First-principles data

compound  symmetry  system  functional  ΔV/V0 at shear strain γ = 1.4% [%]  ΔV/V0 at shear strain γ = 3.5% [%]  ΔV/V0 at shear strain γ = 7% [%]  ΔV/V0 at shear strain γ = 10.5% [%]  ΔV/V0 at shear strain γ = 14% [%]  ΔV/V0 at shear strain γ = 17.5% [%]
AlN  P63mc  ordered alloy with Sc substituting for 1 of 6 Al atoms, WZ structure, P31m Al5ScN6 cell, charge state q = 0, (10-10)[-12-10] shear loading, other σij = 0  DFT-r2SCAN  0.0  0.0  -0.2  -0.4  -0.8  -1.4